Computed values

clean monoclinic ZrO2(001) substrate after H2S adsorption, coverage 0.93 × 10¹⁴ cm⁻², molecular state by r2SCAN+rVV10 (remark: the surface is metastable, as it has a lower form; at best metastable, as a reacted form is lower in r2SCAN+rVV10) → shortest bond from adsorbate S to surface Zr 2.80 Å, shortest hydrogen bond (S-H···O, from the adsorbate's H to the acceptor) 1.92 Å, largest change in S-H bond length on adsorption 0.030 Å